Relaxed structures from a DFT study of these cases:
- Ir in place of one Pd atom in the top plane of the Pd(111) surface
- Ir in place of one Pd atom 2.3 Å below the Pd(111) surface
- Ir in place of one Pd atom 4.5 Å below the Pd(111) surface

They can include metastable forms, forms that only their symmetry keeps from distorting, and reference structures, such as a clean host or a free molecule. Many lattices were held, and may come from another functional. Learned potentials proposed many of the starting structures, and made any amorphous part.

A slab (1 Ir and 53 Pd atoms), relaxed in rev-vdW-DF2 with the first 18 atoms held:
54
Lattice="8.2915 0 0 -4.1457 7.1806 0 0 0 24.8" pbc="T T F"
Pd 0 1.596 5.5
Pd 2.764 1.596 5.5
Pd 5.528 1.596 5.5
Pd -1.382 3.989 5.5
Pd 1.382 3.989 5.5
Pd 4.146 3.989 5.5
Pd -2.764 6.383 5.5
Pd 0 6.383 5.5
Pd 2.764 6.383 5.5
Pd 1.382 0.798 7.757
Pd 4.146 0.798 7.757
Pd 6.91 0.798 7.757
Pd 0 3.191 7.757
Pd 2.764 3.191 7.757
Pd 5.528 3.191 7.757
Pd -1.382 5.585 7.757
Pd 1.382 5.585 7.757
Pd 4.146 5.585 7.757
Pd 8.291 -0.001 10.007
Pd -1.38 2.395 10.001
Pd 1.379 2.395 10.001
Pd 4.145 2.393 9.994
Pd -2.762 4.788 10.001
Pd -0.001 4.786 10.011
Pd 2.76 4.788 10.001
Pd -1.382 7.177 10.001
Pd 1.381 7.177 10.001
Pd 2.76 1.593 12.238
Pd 5.529 1.593 12.238
Pd 4.145 3.991 12.238
Pd -0.001 1.597 12.259
Pd -1.385 3.987 12.267
Pd 1.383 3.987 12.267
Pd -2.762 6.38 12.259
Pd -0.001 6.383 12.267
Pd 2.761 6.38 12.259
Pd 1.377 0.794 14.504
Pd 4.144 0.788 14.482
Pd 6.911 0.794 14.504
Pd -0.002 3.187 14.526
Pd 2.756 3.192 14.482
Pd 5.531 3.192 14.482
Pd -1.386 5.583 14.527
Pd 1.382 5.583 14.526
Pd 4.144 5.585 14.504
Ir 4.142 2.388 16.593
Pd 2.78 0.028 16.781
Pd 5.506 0.028 16.78
Pd 1.416 2.39 16.78
Pd 6.869 2.39 16.781
Pd 2.78 4.75 16.781
Pd 5.507 4.75 16.781
Pd -0.002 4.783 16.777
Pd 4.143 7.176 16.771

A slab (1 Ir and 53 Pd atoms), relaxed in rev-vdW-DF2 with the first 18 atoms held:
54
Lattice="8.2915 0 0 -4.1457 7.1806 0 0 0 24.8" pbc="T T F"
Pd 0 1.596 5.5
Pd 2.764 1.596 5.5
Pd 5.528 1.596 5.5
Pd -1.382 3.989 5.5
Pd 1.382 3.989 5.5
Pd 4.146 3.989 5.5
Pd -2.764 6.383 5.5
Pd 0 6.383 5.5
Pd 2.764 6.383 5.5
Pd 1.382 0.798 7.757
Pd 4.146 0.798 7.757
Pd 6.91 0.798 7.757
Pd 0 3.191 7.757
Pd 2.764 3.191 7.757
Pd 5.528 3.191 7.757
Pd -1.382 5.585 7.757
Pd 1.382 5.585 7.757
Pd 4.146 5.585 7.757
Pd -0.001 0.001 9.997
Pd 2.764 0.001 10.002
Pd 5.526 0.001 10.002
Pd 1.386 2.391 10.011
Pd 4.145 2.392 10.002
Pd 6.904 2.391 10.011
Pd -2.764 4.787 9.996
Pd 0 4.793 10.011
Pd 2.763 4.787 9.997
Pd 4.145 3.993 12.243
Pd -2.768 6.381 12.243
Pd 2.766 6.381 12.243
Pd -0.001 1.596 12.252
Pd 2.775 1.589 12.274
Pd 5.514 1.589 12.274
Pd -1.383 3.99 12.252
Pd 1.381 3.99 12.252
Pd -0.001 6.397 12.274
Pd 1.389 0.801 14.496
Ir 4.145 0.799 14.498
Pd 6.9 0.801 14.495
Pd -0.001 3.192 14.502
Pd 2.766 3.185 14.496
Pd 5.524 3.185 14.496
Pd -1.377 5.592 14.496
Pd 1.375 5.592 14.496
Pd 4.145 5.586 14.487
Pd 2.777 0.01 16.732
Pd 5.514 0.01 16.732
Pd 4.145 2.381 16.732
Pd 0 0.002 16.75
Pd -1.377 2.398 16.768
Pd 1.376 2.399 16.768
Pd -2.765 4.79 16.75
Pd 0 4.783 16.769
Pd 2.764 4.79 16.75

A slab (1 Ir and 53 Pd atoms), relaxed in rev-vdW-DF2 with the first 18 atoms held:
54
Lattice="8.2915 0 0 -4.1457 7.1806 0 0 0 24.8" pbc="T T F"
Pd 0 1.596 5.5
Pd 2.764 1.596 5.5
Pd 5.528 1.596 5.5
Pd -1.382 3.989 5.5
Pd 1.382 3.989 5.5
Pd 4.146 3.989 5.5
Pd -2.764 6.383 5.5
Pd 0 6.383 5.5
Pd 2.764 6.383 5.5
Pd 1.382 0.798 7.757
Pd 4.146 0.798 7.757
Pd 6.91 0.798 7.757
Pd 0 3.191 7.757
Pd 2.764 3.191 7.757
Pd 5.528 3.191 7.757
Pd -1.382 5.585 7.757
Pd 1.382 5.585 7.757
Pd 4.146 5.585 7.757
Pd 0 0.001 9.998
Pd -1.382 2.393 9.998
Pd 1.381 2.393 9.998
Pd 4.146 2.397 9.993
Pd 0 4.801 10.016
Pd 2.767 4.786 9.993
Pd 5.524 4.786 9.993
Pd -1.37 7.174 10.016
Pd 1.37 7.174 10.017
Pd 2.768 1.588 12.245
Pd 5.522 1.588 12.245
Pd -1.378 3.998 12.245
Pd 1.376 3.998 12.245
Pd 4.145 3.99 12.243
Pd -2.755 6.383 12.245
Pd 2.753 6.383 12.245
Pd -0.001 1.596 12.25
Ir -0.001 6.383 12.259
Pd 1.376 0.802 14.5
Pd 4.144 0.789 14.469
Pd 6.912 0.802 14.5
Pd -0.001 3.188 14.5
Pd 2.761 3.192 14.486
Pd 5.528 3.192 14.486
Pd -1.375 5.591 14.469
Pd 1.372 5.591 14.469
Pd 4.145 5.588 14.486
Pd 2.763 0.003 16.749
Pd 5.526 0.003 16.749
Pd 4.144 2.385 16.731
Pd -2.755 4.795 16.731
Pd -0.001 4.791 16.749
Pd 2.752 4.795 16.73
Pd 8.29 0.001 16.761
Pd -1.385 2.398 16.761
Pd 1.382 2.398 16.761
